Simulation summary

gaseous bis(pentamethylcyclopentadienyl)strontium (Sr(C5Me5)2), Sr atom (bonded to 10 C), isolated-molecule calculation
functional: r2SCAN ΔSCF on r2SCAN+rVV10 geometries
remark: its lab check passed, but lacked some of these elements
core-level Sr 3d5/2 binding-energy shift (relative to Sr bonded to 10 C in gaseous SrCp2): -0.93 eV
initial-state part of the Sr 3d5/2 shift (relative to Sr bonded to 10 C in gaseous SrCp2): -0.49 eV
final-state (screening) part of the Sr 3d5/2 shift (relative to Sr bonded to 10 C in gaseous SrCp2): -0.44 eV